With HSE06 on r2SCAN geometries, we obtain for an O atom (bonded to 1 In and 2 Ga at 1.84 to 2.14 Å) in low-density amorphous InGaZnO4 (4.75 g/cm³) (defect-free, melt-quenched sample 5) (remark: such values missed their lab check; a learned potential made the glass) a quadrupole coupling C_Q of ¹⁷O of 2.97 MHz.